First-principles data

## amorphous phase of InGaZnO₄ (270 K/ps quench), metal with a share of the trapped electrons at an O vacancy holding one H (charge -1; with two electrons trapped on metals)
r2SCAN meta-GGA results
remark: such values missed their lab check, which had only other elements; a learned potential made the glass; most sites may ionize in a larger cell; some sites aren't minima in HSE06; most sites include a lasting rearrangement of the glass; most sites are probably less stable than at charge +1
mean absolute nuclear quadrupole coupling constant C_Q of indium-115 across 25 sites where that atom is indium: 313 MHz
min abs(C_Q) for ¹¹⁵In over 25 sites where that atom is In: 99 MHz
upper end of the range of ¹¹⁵In C_Q magnitudes at 25 indium sites: 566 MHz
¹¹⁵In NQCC (C_Q) magnitude scatter (1σ, N = 25 In sites): 114 MHz
mean magnitude of the ¹¹⁵In quadrupolar coupling constant C_Q over the 9 sites coordinated by 3 O: 344 MHz
mean magnitude of the ¹¹⁵In quadrupolar coupling constant C_Q over the 8 sites coordinated by 4 O: 268 MHz